DFT results

| compound | case | functional | remark | result |
|---|---|---|---|---|
| isolated neutral Nb–Te diatomic system | lowest state found, E(AB) − E(A) − E(B) | scalar-relativistic ωB97M-V | not checked against measurements | interatomic potential energy U(r) at r = 0.35 Å 8358.4 eV; interatomic potential energy U(r) at r = 0.4 Å 5733.3 eV; interatomic potential energy U(r) at r = 0.45 Å 4109.9 eV; interatomic potential energy U(r) at r = 0.5 Å 3055.7 eV; interatomic potential energy U(r) at r = 0.6 Å 1763.9 eV; interatomic potential energy U(r) at r = 0.7 Å 1028.4 eV |
| isolated neutral H–Al diatomic system | lowest state found, E(AB) − E(A) − E(B) | scalar-relativistic ωB97M-V | not checked against measurements | interatomic potential energy U(r) at r = 1.2 Å -1.186 eV; interatomic potential energy U(r) at r = 1.3 Å -2.176 eV |
| isolated neutral Ti–Mo diatomic system | lowest state found, E(AB) − E(A) − E(B) | scalar-relativistic ωB97M-V | not checked against measurements | interatomic potential energy U(r) at r = 2 Å -1.163 eV |
| isolated neutral Cr–Bi diatomic system | lowest state found, E(AB) − E(A) − E(B) | scalar-relativistic ωB97M-V | not checked against measurements; lacks spin-orbit coupling, which matters here | interatomic potential energy U(r) at r = 1.1 Å 133.8 eV; interatomic potential energy U(r) at r = 1.2 Å 89.89 eV; interatomic potential energy U(r) at r = 1.3 Å 59.60 eV; interatomic potential energy U(r) at r = 1.4 Å 39.77 eV; interatomic potential energy U(r) at r = 1.5 Å 26.44 eV; interatomic potential energy U(r) at r = 1.6 Å 17.26 eV |
| isolated neutral Rb–Re diatomic system | lowest state found, E(AB) − E(A) − E(B) | scalar-relativistic CCSD(T) | not checked against measurements | interatomic potential energy U(r) at r = 0.6 Å 1705.5 eV; interatomic potential energy U(r) at r = 0.7 Å 969.7 eV; interatomic potential energy U(r) at r = 0.8 Å 585.0 eV; interatomic potential energy U(r) at r = 0.9 Å 363.8 eV; interatomic potential energy U(r) at r = 1 Å 230.2 eV |
| an isolated pair of neutral C and Xe atoms | lowest electronic state found, relative to the separate atoms | scalar-relativistic PBE0 | not checked against measurements | interatomic potential energy U(r) at r = 1 Å 71.40 eV; interatomic potential energy U(r) at r = 1.1 Å 46.44 eV; interatomic potential energy U(r) at r = 1.2 Å 29.82 eV; interatomic potential energy U(r) at r = 1.3 Å 18.96 eV; interatomic potential energy U(r) at r = 1.4 Å 11.96 eV; interatomic potential energy U(r) at r = 1.5 Å 7.461 eV |
| isolated neutral Ga–Se diatomic system | lowest state found, E(AB) − E(A) − E(B) | scalar-relativistic ωB97M-V | not checked against measurements | interatomic potential energy U(r) at r = 0.25 Å 10688.7 eV; interatomic potential energy U(r) at r = 0.3 Å 7005.1 eV; interatomic potential energy U(r) at r = 0.35 Å 4628.2 eV; interatomic potential energy U(r) at r = 0.4 Å 3199.6 eV; interatomic potential energy U(r) at r = 0.45 Å 2299.6 eV; interatomic potential energy U(r) at r = 0.5 Å 1674.7 eV |
| isolated neutral Zn–Tl diatomic system | lowest state found, E(AB) − E(A) − E(B) | scalar-relativistic MP2 | not checked against measurements; lacks spin-orbit coupling, which matters here | interatomic potential energy U(r) at r = 1.8 Å 6.137 eV; interatomic potential energy U(r) at r = 2 Å 2.546 eV; interatomic potential energy U(r) at r = 2.2 Å 0.944 eV; interatomic potential energy U(r) at r = 2.4 Å 0.212 eV; interatomic potential energy U(r) at r = 2.6 Å -0.117 eV |